Computed values

DFT (PBE) run on tungsten sulfide selenide, two-dimensional crystal (remark: doubtful) finished: electron affinity = 3.6 eV
optB88-vdW run on 1T-HfS2 (space group P-3m1) finished: lowest optical phonon at the zone centre (negative if imaginary) = 146.8 cm⁻¹
DFT (PBEsol) run on Al2Te3 (space group Cc) (remark: doubtful) finished: hole mass (harmonic mean over directions) = 0.428 m_e
GFN1-xTB (tight binding) run on Ge₂Si₃ (space group Cm, No. 8) finished: volume = 23 Å³/atom